First-principles data

ZnO(10-10) (wurtzite, P6_3mc, bare surface), reaction Zn* + Hacnac(g) → Zn(acnac)* + H* (on O) (acnac = 4-iminopent-2-en-2-olate) at a top Zn atom (originally bonded to 3 O), 1.34 nm² surface cell by RPBE//r²SCAN+rVV10 (remark: not checked against measurements) -> ligand-uptake reaction energy -0.91 eV
ZnF2(110) slab, reaction ZnI* + F* + SiI4(g) → ZnI2* + SiFI3(g) at a top Zn atom (originally bonded to 5 F), 1.65 nm² surface cell by rev-vdW-DF2//r²SCAN+rVV10 (remark: not checked against measurements; a state may be metastable) -> ligand-uptake reaction energy -0.66 eV